| crystal | symmetry | case | functional | remark | result |
|---|---|---|---|---|---|
| oxidation of the Si–H bond in the silicon cluster model Si(SiH3)3–H by aqueous H2O2 | - | 2 additional explicit water molecules, 1 M etchant, stepwise oxidation | ωB97M-V/SMD//B3LYP-D4 | this method missed its lab check | ΔGRC relative to isolated reactants (T = 25 °C) 26.9 kJ mol⁻¹; first transition-state free energy referenced to the reactants at infinite separation (silicon–oxygen bond formation, 25 °C) 123.5 kJ mol⁻¹; Gibbs free energy change for forming the intermediate adduct from the separated reactants at 25 °C 116.7 kJ mol⁻¹; ΔG‡ of TS2 measured from the separated reactants at 25 °C (H–O formation with Si–H and O–O scission) 142.2 kJ mol⁻¹; free energy of the product complex with respect to the isolated reactants at 25 °C -380.9 kJ mol⁻¹ |
| wurtzite GaN | - | Pb_Ga center, charge 0, spin 1/2, about C3v symmetry, nucleus: Pb with 4 N at 2.23 to 2.25 Å, part of the defect, 2.25 Å from the atom with the most spin | DD-PBE0 on HSE06 geometries | the isotropic part lacks core polarization | Fermi-contact hyperfine coupling of ²⁰⁷Pb 24221 MHz; b for ²⁰⁷Pb (A∥ = a + 2b) -2.88 MHz |
| diamond (C) | - | nearest-neighbor Ge_C–C_i pair, -1 charge state, S = 1/2, symmetry close to Cs | r²SCAN on HSE06 geometries | - | total carbon spin population 1.00 electrons; total germanium spin population 0.00 electrons |
| α-Al2O3 | - | nearest-neighbor N_O–Zn_Al pair, charge -1, spin 1/2, about C1 symmetry, nucleus: N with 3 Al at 1.86 to 1.94 Å and 1 Zn at 2.20 Å, part of the defect and with the most spin | r²SCAN on HSE06 geometries | - | ¹⁴N nuclear quadrupole coupling constant 6.09 MHz; spin-up minus spin-down electron count in the atom's Voronoi cell 0.773 electrons |
| Si3N4(0001) (β phase, NH2: 6.0 nm⁻², NH: 6.0 nm⁻²) | - | N atom (in C2H10N3Si; bonded to H, N and Si) of the adsorbed product of the step N-SiH(NMe2)2* + N2H4 → N-SiH(NMe2)(NHNH2)* + HNMe2 (earlier: SiH(NMe2)3 binds at N-H and loses NMe2 as HNMe2), 0.67 nm⁻² coverage | r²SCAN on r²SCAN+rVV10 geometries | the product may have lower forms | N Bader charge (ground state) -1.20 e; q_Bader(N) with the core hole (hole charge included) -1.06 e; Bader electrons gained by the adsorbate upon core-hole creation (overestimates the charge transfer) 0.12 |
| zinc-blende ZnSe | - | P_Se center, q = -1, n_def = 1 × 10²⁰ cm⁻³, no scattering by free carriers | PBEsol (partly with r²SCAN force constants) + T-matrix and Boltzmann transport | the same calculation in r2SCAN missed its lab check on dopants that give free carriers | mean rate of pure mass-difference scattering of phonons by defects at 0.5 THz 0.010 ns⁻¹; mean rate of pure mass-difference scattering of phonons by defects at 1 THz 0.19 ns⁻¹; mean rate of pure mass-difference scattering of phonons by defects at 1.5 THz 1.4 ns⁻¹; mean rate of pure mass-difference scattering of phonons by defects at 2 THz 7.1 ns⁻¹; mean rate of pure mass-difference scattering of phonons by defects at 3 THz 12 ns⁻¹ |
| sphalerite-structure ZnS:Ca (16.7 at.% of cations) | - | fully relaxed, single Zn40Ca8S48 SQS | r²SCAN+rVV10 | not checked against measurements | cell length a 5.502 Å |
| In-doped CdTe (F-43m, 2.3×10²⁰ cm⁻³, 1.56% of Cd sites substituted) | - | neutral dopants in a periodic supercell, undoped r2SCAN+rVV10 lattice parameters | DFT-r2SCAN | not checked against measurements | average linear lattice strain if the cell were allowed to relax 0.114 %; doping-induced linear strain coefficient β (ε = βN) 5.06 Å3; computed Eg(strained) − Eg(unstrained) for the dopant-induced lattice strain alone -0.011 eV |
| MoI4···SiCl3 pre-reaction complex for gas-phase abstraction leading to MoI3 + SiCl3I | - | quartet spin state | ωB97X-D3(BJ) | - | entropy change from the isolated reactants at 298 K and 1 bar -183.4 J/(mol K); d(Mo–Si) of the additional bond between the reactants 2.69 Å; bond order (Mayer) of the additional Mo···Si bonding interaction between the reactants 0.48; Hirshfeld partial charge summed over the first reactant's atoms 0.11 e; net spin population (α − β) on the first reactant moiety 2.62 |
| cubic AlAs | - | nearest-neighbor C_As–V_As pair, charge 0, Cs symmetry, local vibrational mode: the 10th highest of 11 found about its light atoms, mostly of atoms other than the defect's C, in a phonon gap | DFT-r2SCAN | the defect has a further local mode, which wasn't calculated | proportion of the vibrational mode's kinetic energy carried by an Al neighbour 2.04 Å away from the C of the defect (greatest share of 3 such neighbours) 0.21; mode kinetic energy fraction on Al at 2.04 Å from the defect C atom (2nd highest value among 3 such neighbors) 0.20; kinetic energy distribution (KED) fraction for the C atom in the defect 0.10; fraction of the mode's kinetic energy on an Al atom 2.04 Å from the defect's C (3rd largest fraction among 3 such atoms) 0.09; fraction of the mode's kinetic energy on a nearby As atom (larger contribution of 2 such atoms) 0.07; squared amplitude of the normalized mass-weighted eigenvector on a nearby As atom (smaller value of 2 such atoms) 0.07 |
| Al(C2H5)Cl* → Al(C2H5)* + Cl* step on a η2-CuAl(001) slab with Al/Cu termination, Miller indices referred to axes b < c < a | - | - | harmonic transition-state theory on RPBE//rev-vdW-DF2 | - | log10(k1/s⁻¹), forward step, T = 200 °C 7.4; log10(k1/s⁻¹), forward step, T = 300 °C 8.3; log10(k1/s⁻¹), forward step, T = 400 °C 8.9; log10 of the reverse reaction rate per site in s⁻¹ at unit coverages and 300 °C 7.3 |
| 2H-stacked MoTe2 (P63/mmc) in which bromine substitutes for 1% of the tellurium atoms (impurity density 2.6×10²⁰ cm⁻³) | - | bulk layered host, neutral dopants in periodic supercell geometry, lattice held at undoped r2SCAN+rVV10 values, site sym. m, w/o SOC | TASK on r²SCAN+rVV10 geometries | not checked against measurements; another form is close in energy, and other methods may prefer it; one dopant per cell can't show mixed charge states | no. of free carriers per dopant (host conduction or valence band) 0.00 |
| gas-phase dissociative ionization e⁻ + Mg(NEtMe)2 → Mg(NEtMe)⁺ (rearranged) + NEtMe + 2 e⁻ | - | - | ωB97M-V//ωB97X-D3(BJ) | not checked against measurements | thermodynamic threshold (T = 0 K) 9.57 eV |
| amorphous ternary oxide containing gallium and zinc in a mole ratio of 1 to 1 | - | Ga atom (neighbours O at 1.87, 1.88 and 1.90 Å; H at 1.54 Å; nearest metal Zn at 3.08 Å; 1.54 Å from the defect) at an O vacancy holding two H (charge 0; as two H on metals; the missing O was bonded to 2 Ga and 1 Zn; nearest metals Ga at 1.8 Å, Ga at 2.1 Å, Zn at 2.1 Å, Ga at 3.5 Å and Zn at 3.7 Å) | HSE06 on r²SCAN geometries | such values missed their lab check; a learned potential made the glass | NQCC C_Q for Ga-71 33.1 MHz; EFG asymmetry parameter η 0.85 |
| tetragonal SrTiO3 | I4/mcm, #140 | Tc_Ti center, charge -1, spin 1, about C2h symmetry, nucleus: Ti with 6 O at 1.87 to 2.00 Å, 3.88 Å from the atom with the most spin, mean of 2 alike | PBEsol on HSE06 geometries | some of the distortion may be the host's own | spin-up minus spin-down electron count in the atom's Voronoi cell -0.002 electrons |
| 2H-WSe2 | - | nearest-neighbor N_Se–O_Se pair, 2H phase, experimental lattice constants, charge state -1, C_3v symmetry | RPBE | - | average N–W bond length over 3 bonds to the defect N 2.034 Å; average O–W bond length over 3 bonds to the defect O 2.108 Å |